## MoC in P-6m2, dissolved La, rich limits set by the pure elements or spontaneous vacancies, ignoring other compounds
optB86b-vdW on r2SCAN geometries results
remark: the same calculation in r2SCAN missed its lab check; this route is in doubt
equilibrium activation energy of diffusion by Mo vacancies, from its most stable site (Mo-rich): 7.74 eV
equilibrium activation energy of diffusion by Mo vacancies, from its most stable site (C-rich): 7.29 eV

## cubic Mo₃Al in Pm3̄n, #223, Zr dissolved, chemical-potential range limited by precipitation of the pure elements or by vacancies forming spontaneously, without other compounds as competing phases
optB86b-vdW on r2SCAN geometries results
remark: the same calculation in r2SCAN missed its lab check; this route is in doubt
equilibrium activation energy of diffusion by Mo vacancies, from its most stable site (Mo-rich): 6.38 eV
equilibrium activation energy of diffusion by Mo vacancies, from its most stable site (Al-rich): 6.07 eV

## hexagonal molybdenum phosphide (MoP) in P6̄m2, #187, Hf dissolved, chemical-potential range limited by precipitation of the pure elements or by vacancies forming spontaneously, without other compounds as competing phases
RPBE on r2SCAN geometries results
remark: the same calculation in r2SCAN missed its lab check; this route is in doubt
equilibrium activation energy of diffusion by Mo vacancies, from its most stable site (Mo-rich): 5.88 eV
equilibrium activation energy of diffusion by Mo vacancies, from its most stable site (P-rich): 4.63 eV

## Mo3Si in Pm-3n, dissolved Ag, rich limits set by the pure elements or spontaneous vacancies, ignoring other compounds
RPBE on r2SCAN geometries results
remark: the same calculation in r2SCAN missed its lab check; this route is in doubt
equilibrium activation energy of diffusion by Mo vacancies, from its most stable site (Mo-rich): 5.27 eV
equilibrium activation energy of diffusion by Mo vacancies, from its most stable site (Si-rich): 3.32 eV

## MoN in Pnma, dissolved Au, rich limits set by the pure elements or spontaneous vacancies, ignoring other compounds
r2SCAN results
remark: this method missed its lab check; the perfect host can distort, which makes this less sure; this route is in doubt
equilibrium activation energy of diffusion by Mo vacancies, from its most stable site (Mo-rich): 3.10 eV
equilibrium activation energy of diffusion by Mo vacancies, from its most stable site (N-rich): 2.08 eV